First-principles data

Crystal	Space group	Functional	Result
orthorhombic V$_6$Mo$_5$Fe	Immm	DFT-r2SCAN	C11 318 GPa; C12 130 GPa; C13 196 GPa; C22 388 GPa; C23 130 GPa; C33 319 GPa
Sr2MgZn3In4	P-4m2	DFT-r2SCAN	C11 72.1 GPa; C12 25.4 GPa; C13 41.1 GPa; C33 68.6 GPa; C44 30.0 GPa; C66 28.5 GPa
hexagonal Nd$_3$NiAlS$_7$	P6$_3$	DFT-r2SCAN	C11 108 GPa; C12 33.6 GPa; C13 51.0 GPa; C33 88.8 GPa; C44 37.7 GPa
tetragonal Y$_4$ZrN$_5$	I4/m	DFT-r2SCAN	C11 377 GPa; C12 93.6 GPa; C13 91.3 GPa; C33 374 GPa; C44 135 GPa; C66 140 GPa